{"compound": "PdZr8P4Se8", "space_group": "R-3m", "method": "r2SCAN", "crystallographic density Dx [g/cm3]": 5.80, "formation energy with respect to competing phases [meV atom⁻¹]": 34, "crystal binding energy relative to isolated atoms [eV atom⁻¹]": 5.45, "D(EF) [per eV per atom]": 0.37}
{"compound": "monoclinic zirconium(IV) oxide", "method": "r2SCAN", "crystallographic density Dx [g/cm3]": 5.78, "formation energy with respect to competing phases [meV atom⁻¹]": -364, "crystal binding energy relative to isolated atoms [eV atom⁻¹]": 7.53, "measured": "density 5.7 g/cm³ (baddeleyite, specific gravity), cohesive energy 7.59 eV per atom (atomization enthalpy at 298 K, from measured heats, thermochemical cycle)"}
{"compound": "yttrium molybdenum oxide YMo19O59", "space_group": "P1", "method": "r2SCAN+U", "crystallographic density Dx [g/cm3]": 4.30, "formation energy with respect to competing phases [meV atom⁻¹]": 42}
{"compound": "intermetallic VRuBe2", "space_group": "I4/mmm", "method": "r2SCAN", "crystallographic density Dx [g/cm3]": 6.48, "crystal binding energy relative to isolated atoms [eV atom⁻¹]": 4.84, "D(EF) [per eV per atom]": 0.41}